Simulation summary

With r²SCAN+rVV10, we obtain for a free-standing Hf0.5Zr0.5O2 slab (parent phase: polar orthorhombic Pca21, orientation: (111), cation layers: 2) (c as the polar axis, Hf and Zr alternating plane by plane, 45 Å² slab cell with 1 × (F replacing O on its negative face plus F⁻ added on its positive face)) (remark: not checked against measurements) a distance between cation planes 1 and 2, counting from the positively polarised side of 2.945 Å.

Calculations on a free-standing (101) film of 5 cation layers cut from tetragonal (P42/nmc) HfO2 (indexed on a 3.6 × 3.6 × 5.2 Å cell, with 3 NH3 taken up on each face per 45 Å² cell) with r²SCAN+rVV10 (remark: not checked against measurements; it may have no barrier to the lower form; only metastable) yield a cation sublattice layer spacing L1–L2 (L1 at the surface, both faces averaged) of 2.945 Å and a cation sublattice layer spacing L2–L3 (L1 at the surface, both faces averaged) of 2.946 Å.

With r²SCAN+rVV10, we obtain for an unsupported ultrathin film of rutile-phase TiO2 (P42/mnm) consisting of 6 cation planes parallel to (101) ((2×1) surface cell of 50 Å², 1 H2O adsorbed per side) (remark: not checked against measurements) a cation sublattice layer spacing L1–L2 (L1 at the surface, both faces averaged) of 2.393 Å, a cation sublattice layer spacing L2–L3 (L1 at the surface, both faces averaged) of 2.550 Å and a cation sublattice layer spacing L3–L4 (L1 at the surface, both faces averaged) of 2.433 Å.

Calculations on a substrate-free ZrO2 film 6 cation layers thick, cut parallel to the (001) plane of the tetragonal P42/nmc crystal (Miller indices referred to a 3.6 × 3.6 × 5.2 Å cell, 1 HCl adsorbed per 26 Å² surface cell on each side) with r²SCAN+rVV10 (remark: not checked against measurements; the film left that phase as it relaxed, and what it became depends on the search) yield a cation sublattice layer spacing L1–L2 (L1 at the surface, both faces averaged) of 2.688 Å, a cation sublattice layer spacing L2–L3 (L1 at the surface, both faces averaged) of 2.683 Å and a cation sublattice layer spacing L3–L4 (L1 at the surface, both faces averaged) of 2.685 Å.